Simulation summary

At the HSE06 on r²SCAN geometries level, brittle cleavage on a (10-10) plane containing an interstitial hydrogen layer in aluminium nitride (P6$_3$mc) (wurtzite structure, 3.24 H per nm² or 1 per 2 primitive cells of the plane, neutral cell, cut between atomic planes 1.79 Å apart, with Al and N outermost on both sides) (remark: not checked against measurements; may depend on the slab's thickness) shows a change in relaxed cleavage energy per hydrogen atom (energy of segregation from the crystal to the cleaved surface, negative means embrittlement) of -3.27 eV, a change in relaxed work of separation ΔW$_{sep}$/W$_{sep}$,0 relative to the pure crystal of -36.3 % and a relaxed cleavage energy (sum over both faces) of 2.97 J m⁻².
According to RPBE on rescaled PBEsol geometries, brittle cleavage on a (0001) plane containing an interstitial hydrogen layer in cobalt metal (P6$_3$/mmc) (9.56 H per nm² or 1 per 2 primitive cells of the plane, neutral cell, cut between atomic planes 1.98 Å apart) has a change in relaxed cleavage energy per hydrogen atom (energy of segregation from the crystal to the cleaved surface, negative means embrittlement) of -0.61 eV and a change in relaxed work of separation ΔW$_{sep}$/W$_{sep}$,0 relative to the pure crystal of -23.6 %.